* MgZn3Se2Te2 (space group P3m1, No. 156), under an applied pressure of 8 GPa: MS2 calculated E_gap 1.4 eV
* Ca3In2O6 (space group I4/mmm): HSE06 calculated E_gap 2.4 eV
* In2AlP2As (space group I-4m2, No. 119), -1.6% (001) biaxial strain: PET-OMAD-S+D3(BJ) (machine-learned potential) mean atomic volume 23 Å^3/atom
* Cu2STe (space group P-4m2, No. 115), +1.6% (100) biaxial strain: PBEsol resistivity ρ at 300 K 27 μΩ cm
* Hg2Zn3S4Se (space group R3m, No. 160): PET-OMat-S (machine-learned potential) K_0 56 GPa
* W2P (space group I4/mcm, No. 140), fixed W2B cell: HSE06 D(E) averaged from about 0.2 eV below to about 0.2 eV above E_F 0.394 states/eV per atom
* orthorhombic BaSi2 (space group Pnma): PBEsol (remark: doubtful) mean clamped-ion dielectric constant 14.13, orientationally averaged refractive index in the long-wavelength limit 3.759
* CaInO6I (space group P312): r²SCAN+D3(BJ)-ATM (remark: without LO-TO splitting) highest Γ-point phonon frequency 704 1/cm
* ZrSe5 (space group Cmcm, No. 63), -2.4% strain along [001], no Poisson relaxation: r²SCAN+D3(BJ) (remark: doubtful) lowest zone-center optical phonon frequency (negative if imaginary) -77.28 1/cm
* YCu3AgZn2 (space group Fmm2): r2SCAN mean interatomic distance between silver and its 11 nearest neighbouring atoms 2.776 Å
* Nb2S5 (space group P21/m, No. 11): r²SCAN+D3(BJ) (remark: doubtful) m_h* (harmonic average over directions) 0.554 mₑ
* CaLaPdZn2 (space group Imm2): r2SCAN E_f -0.5 eV atom⁻¹
* K2NiBr5 (space group I4mm, No. 107): SevenNet-l3i5 (machine-learned potential) arithmetic mean of the Voigt and Reuss shear moduli 3.55 GPa, E_VRH 9.69 GPa, C11 19.17 GPa, C12 9.37 GPa, C13 8.68 GPa, C33 16.14 GPa
* InAlBSb3 (space group Pmn21, No. 31): r2SCAN lowest zone-center optical phonon frequency (negative if imaginary) 36.52 1/cm
* BaZrF6 (space group Fm-3m): PET-MAD-S 1.6 (machine-learned potential) (remark: without LO-TO splitting) highest Γ-point phonon frequency 601 1/cm
* CuCdGaS3 (space group Cm, No. 8), +1.5% (001) biaxial strain: HLE16 calculated E_gap 1.3 eV
* Ba3SrNb2O9 (space group P-3m1, No. 164), -4.5% biaxial strain parallel to (10-10), zero out-of-plane strain: HSE06 calculated E_gap 4.5 eV
* Be2CdS2Se (space group Cmc21): r2SCAN E_f -1.0 eV atom⁻¹
* K3InBr4 (space group I4/mmm, No. 139): r2SCAN m_e* 0.42 mₑ
* Lu3ScSe3O4 (space group Amm2, No. 38): r2SCAN lowest zone-center optical phonon frequency (negative if imaginary) 44.14 1/cm
* W3MoC2Si2 (space group P3m1, No. 156): PBEsol lowest zone-center optical phonon frequency (negative if imaginary) 64.48 1/cm
* Nb2Zn (space group P4/nmm, No. 129): r2SCAN lowest zone-center optical phonon frequency (negative if imaginary) 58.44 1/cm
* KAgPbF6 (space group P312, No. 149): optB88-vdW mean atomic volume 19 Å^3/atom
* K2Ag2SeTe (space group P-6m2, No. 187): r2SCAN lowest zone-center optical phonon frequency (negative if imaginary) 41.06 1/cm
* Sn3STe2Se3 (space group P1, No. 1): rVV10 E_f -0.2 eV atom⁻¹
* LiNbOsGe (space group F-43m, No. 216): MACE-MPA-0+D3(BJ) (machine-learned potential) lowest zone-center optical phonon frequency (negative if imaginary) 182.0 1/cm
* Ti4AlSiC2 (space group P-6m2, No. 187): HSE06 calculated E_gap 0.0 eV
* Mg2HfZrN4 (space group P2/m): MS1 (remark: doubtful) m_e* 0.36 mₑ
* Ta3Nb2 (space group R-3m, No. 166): PBEsol K_0 198 GPa
* BaPdCuGa (space group R3m, No. 160), +1.5% (0001) biaxial strain: r2SCAN length of lattice vector a 4.455 Å, lattice constant c 16.68 Å, calculated density 6.553 g/cm³, average nearest-neighbor distance ⟨d_NN⟩ 2.717 Å, minimum first-shell coordination distance d_min of Pd 2.586 Å, maximum distance from Pd to its first-shell neighbors 2.662 Å
* Ta2NbN3 (space group P63/mmc): PET-MAD-S 1.6 (machine-learned potential) mean atomic volume 11 Å^3/atom
* Sr4MnPdO6 (space group C2/m): PET-OMat-S (machine-learned potential) Debye temperature from elastic constants 413.9 K